Computed values

We ran HSE06 (on a learned potential's structures, which DFT didn't relax again where its forces were small, with any size correction from that potential's own relaxations, and in HSE06's lattice) on LaFeTeO6 (P-31c) (ion: Li, by: interstitial, directions: 1) and found that its HSE06 diffusion barrier for interstitial lithium along the most favourable path is 0.591 eV.
When β′-MoO3 (ion: Li, by: interstitial, directions: 1) is calculated with a search for hops corrected in HSE06 (with a learned potential, which alone relaxed some or all structures), the HSE06 diffusion barrier for interstitial lithium along the most favourable path is 0.41 eV.
When FeAs2O6 (P-31m) (ion: Li, by: interstitial, directions: 1) is calculated with a search for hops corrected in HSE06 (with a learned potential, which alone relaxed some or all structures), the HSE06 diffusion barrier for interstitial lithium along the most favourable path is 0.872 eV.
When SrTiB2O6 (R-3) (ion: Li, by: interstitial, directions: 1) is calculated with a search for hops corrected in HSE06 (with a learned potential, which alone relaxed some or all structures), the HSE06 diffusion barrier for interstitial lithium along the most favourable path is 0.68 eV.